Computed values

| compound | space group | functional | remark | result |
|---|---|---|---|---|
| Pt3NiNb4Si8 | I-42m | PET-OMat-S (machine-learned potential) | - | G_VRH 74.97 GPa; VRH-averaged elastic modulus E 194.5 GPa; max. Γ phonon freq. (computed cell) 353.6 cm⁻¹; excess enthalpy over a mechanical mixture of P4/nmm NbNiSi2 and P4/nmm NbPtSi2 -5.122 meV/atom; Poisson's ratio (Voigt–Reuss–Hill average) 0.297; longitudinal wave speed c_L in a polycrystal 5.540 km/s |
| BiZr2Y2Sb | Cmcm | PET-OMat-S (machine-learned potential) | - | G_VRH 37.10 GPa; VRH-averaged elastic modulus E 95.80 GPa; max. Γ phonon freq. (computed cell) 207.2 cm⁻¹; excess enthalpy over a mechanical mixture of I4/mmm YZrSb and I4/mmm YZrBi 3.124 meV/atom; Poisson's ratio (Voigt–Reuss–Hill average) 0.291; longitudinal wave speed c_L in a polycrystal 4.138 km/s |
| Mn2NiCoCa6O12 | R32 | PET-OMat-S+D3(BJ) (machine-learned potential) | not the ground state | G_VRH 74.29 GPa; VRH-averaged elastic modulus E 186.7 GPa; max. Γ phonon freq. (computed cell) 646.7 cm⁻¹; Poisson's ratio (Voigt–Reuss–Hill average) 0.256; longitudinal wave speed c_L in a polycrystal 7.251 km/s; v_t (polycrystal) 4.151 km/s |
| Ru6WTi2Ta3 | Imm2 | PET-OMat-S (machine-learned potential) | - | G_VRH 92.40 GPa; VRH-averaged elastic modulus E 245.2 GPa; max. Γ phonon freq. (computed cell) 275.6 cm⁻¹; excess enthalpy over a mechanical mixture of Immm Ta5WRu6 and Immm Ti5WRu6 24.45 meV/atom; Poisson's ratio (Voigt–Reuss–Hill average) 0.327; longitudinal wave speed c_L in a polycrystal 5.290 km/s |
| Ca2BiSbO6 | R-3 | r2SCAN meta-GGA | - | G_VRH 62.46 GPa; VRH-averaged elastic modulus E 161.7 GPa; C11 246.1 GPa; C12 112.3 GPa |
| CoNi4Cu5 | C2/m | EAM (force field) | - | G_VRH 71.60 GPa; VRH-averaged elastic modulus E 183.9 GPa; Poisson's ratio (Voigt–Reuss–Hill average) 0.284; longitudinal wave speed c_L in a polycrystal 5.155 km/s; v_t (polycrystal) 2.831 km/s; θ_D^el 417.9 K |
| InScS2 | R-3m | DFT (PBEsol) | - | G_VRH 31.52 GPa; VRH-averaged elastic modulus E 79.26 GPa; C11 99.71 GPa; C12 26.43 GPa; C13 32.02 GPa |
| LiAgCuTaTe4 | P222 | r2SCAN meta-GGA | - | G_VRH 9.10 GPa; VRH-averaged elastic modulus E 23.11 GPa; max. Γ phonon freq. (computed cell) 354.1 cm⁻¹; excess enthalpy over a mechanical mixture of P-42m Ag2CuTaTe4 and P-42m Li2CuTaTe4 -1.763 meV/atom; Poisson's ratio (Voigt–Reuss–Hill average) 0.270; longitudinal wave speed c_L in a polycrystal 2.250 km/s |
| Ir2Y5Sb | I4/mcm | PET-OMat-S (machine-learned potential) | - | G_VRH 22.51 GPa; VRH-averaged elastic modulus E 60.22 GPa; C11 93.18 GPa; C12 47.60 GPa; C13 51.76 GPa; C33 71.31 GPa |
| Tl2LaRbBr6 | R3 | DFT (PBEsol) | - | G_VRH 2.96 GPa; VRH-averaged elastic modulus E 8.26 GPa; C11 20.98 GPa; C12 16.37 GPa |
| KNaBeGeCl6 | R3 | DFT (PBEsol) | - | G_VRH 4.43 GPa; VRH-averaged elastic modulus E 11.95 GPa; C11 23.08 GPa; C12 12.51 GPa; C13 10.03 GPa; C33 13.60 GPa |
| Zn6Se4TeS | C222 | Stillinger-Weber (force field) | - | G_VRH 31.09 GPa; VRH-averaged elastic modulus E 81.39 GPa; max. Γ phonon freq. (computed cell) 415.1 cm⁻¹; excess enthalpy over a mechanical mixture of I-4m2 Zn3Se2Te and I-4m2 Zn3Se2S 5.149 meV/atom; Poisson's ratio (Voigt–Reuss–Hill average) 0.309; longitudinal wave speed c_L in a polycrystal 4.671 km/s |